First-principles data

BaSrGe3 in C2/c, Bi substituting for Ge (site 2 of 3), 1 in 18 / r2SCAN / substitution energy -0.1 eV
orthorhombic LaTiO3 in Pnma, P substituting for O (4-fold site), 1 in 24 / HSE06 (remark: doubtful: it includes the strain energy of another functional's geometry) / substitution energy 4.8 eV
tungsten dinitride in Fd-3m, no. 227, substitutional sulfur impurity at the nitrogen site (S_N), 1 in 16 / r2SCAN / substitution energy 0.3 eV
Mg2LaPd in Cmcm, no. 63, substitutional lead impurity at the magnesium site (Pb_Mg), 1 in 12 / r2SCAN+rVV10 / substitution energy -0.7 eV
SrZn5 in P6/mmm, no. 191, substitutional gallium impurity at the zinc site (Ga_Zn) (6-fold site), 1 in 30 / HSE06 / substitution energy -0.1 eV
MnFeGa12 in Amm2, Al substituting for Ga (next to 1 Fe and 10 Ga), 1 in 24 / r2SCAN+SOC (remark: doubtful: it includes the strain energy of another functional's geometry) / substitution energy -0.3 eV
Sr2NiGe in R3m, no. 160, substitutional silicon impurity at the germanium site (Si_Ge), 1 in 7 / HSE06 / substitution energy 0.2 eV
montroydite (mercury monoxide), substitutional iron impurity at the mercury site (Fe_Hg), 1 in 16 / rVV10 / substitution energy -0.9 eV
RbNa2TaSe4 in I-42m, no. 121, substitutional bromine impurity at the selenium site (Br_Se), 1 in 16 / HSE06 (remark: doubtful: it includes the strain energy of another functional's geometry) / substitution energy 0.6 eV
Pb7SSe2Te4 in P1, no. 1, substitutional bismuth impurity at the tellurium site (Bi_Te) (site 4 of 4), 1 in 8 / PBEsol / substitution energy 1.5 eV
cadmium germanium diphosphide chalcopyrite, substitutional sulfur impurity at the phosphorus site (S_P), 1 in 16 / r2SCAN / substitution energy 0.3 eV
HfSnSe2Te2 in P3m1, no. 156, substitutional chlorine impurity at the tellurium site (Cl_Te) (next to 3 Sn), 1 in 8 / r2SCAN+D3(BJ) / substitution energy -1.6 eV
Ta3Ni in Pm-3n, no. 223, substitutional gold impurity at the nickel site (Au_Ni), 1 in 8 / optPBE-vdW / substitution energy 0.2 eV
hexagonal PtSn, substitutional arsenic impurity at the tin site (As_Sn), 1 in 24 / PBEsol / substitution energy 0.9 eV
ScInGa2O6 in Cm, no. 8, substitutional nitrogen impurity at the oxygen site (N_O) (next to 3 Ga), 1 in 18 / MACE-MPA-0 (machine-learned potential) / substitution energy 4.0 eV
Cd3Se2Te in Fdd2, no. 43, substitutional phosphorus impurity at the selenium site (P_Se) (site 2 of 3), 1 in 8 / LAK (remark: doubtful: it includes the strain energy of another functional's geometry) / substitution energy 2.3 eV
Ba5Bi2P in P-1, no. 2, substitutional carbon impurity at the phosphorus site (C_P), 1 in 4 / r2SCAN / substitution energy 4.5 eV
Pd3InAs in P1, no. 1, substitutional mercury impurity at the indium site (Hg_In) (site 1 of 2), 1 in 6 / rev-vdW-DF2 (remark: doubtful: it includes the strain energy of another functional's geometry) / substitution energy 0.9 eV
Ba2Sr2Sb2O in I4/mmm, no. 139, substitutional bismuth impurity at the antimony site (Bi_Sb), 1 in 10 / PET-OMAD-S (machine-learned potential) / substitution energy 0.3 eV
B11 TiAg, substitutional bismuth impurity at the titanium site (Bi_Ti), 1 in 16 / PET-OMat-S (machine-learned potential) / substitution energy 0.7 eV
Ca2InGaN2 in P4mm, Al substituting for Ga, 1 in 4 / r2SCAN / substitution energy -0.2 eV
MgMo3S4 in P-1, Ca substituting for Mg, 1 in 4 / r2SCAN / substitution energy -1.3 eV
B2 TiRu in Pm-3m, no. 221, substitutional strontium impurity at the titanium site (Sr_Ti), 1 in 16 / BEEF-vdW (remark: doubtful: it includes the strain energy of another functional's geometry) / substitution energy 4.6 eV
Zn2InAl3O8 in P1, Ga substituting for Al (site 3 of 3), 1 in 6 / r2SCAN (remark: doubtful: it includes the strain energy of another functional's geometry) / substitution energy 3.2 eV